{"compound": "HfCo2Si2", "space_group": "I4/mmm, No. 139", "system": "relaxed using the r2SCAN functional", "method": "PBEsol + Boltzmann transport with a constant mean free path", "remark": "the same calculation in r2SCAN missed its lab check", "apparent carrier density from the size of the mean Hall coefficient at 295 K [×10²² cm⁻³]": 40.6, "Hall mobility at 295 K per nm of mean free path [cm²/(V s)]": 0.126}
{"compound": "aqueous half-reaction [Ru(C2H7NO)(H2O)4]³⁺ + e⁻ ⇌ [Ru(C2H7NO)(H2O)4]²⁺", "system": "ligand, in any protonation state: ethanolamine", "method": "ωB97M-V/SMD//B3LYP-D4 with no outer waters and a literature proton hydration energy", "remark": "this method missed its lab check; the method's mean absolute error on like measurements is 0.49 V", "standard reduction potential vs SHE [V]": 0.93}
{"compound": "atomic Rh overlayer on Si-terminated RhSi(011) in the MnP structure, with axes b < a < c", "system": "A = 1.58 nm²", "method": "r2SCAN+rVV10//rev-vdW-DF2", "remark": "not checked against measurements; the surface itself rearranges; lies above a mixture of thinner and denser layers in rev-vdW-DF2", "mean formation energy per adsorbate (7.6 per nm², against Rh(s)) [eV]": 0.47, "mean formation energy per adsorbate (10.1 per nm², against Rh(s)) [eV]": 0.41, "mean formation energy per adsorbate (15.2 per nm², against Rh(s)) [eV]": 0.34}
{"compound": "Ru (ruthenium)", "space_group": "P63/mmc, No. 194", "system": "fully relaxed (11-22)[11-2-3] shear deformation", "method": "DFT (r2SCAN)", "strain energy (at 1.4% shear strain) [meV/atom]": 1.8, "strain energy (at 3.5% shear strain) [meV/atom]": 11.2, "strain energy (at 7% shear strain) [meV/atom]": 43.7, "strain energy (at 10.5% shear strain) [meV/atom]": 94.3, "strain energy (at 14% shear strain) [meV/atom]": 157.7, "strain energy (at 17.5% shear strain) [meV/atom]": 226.6}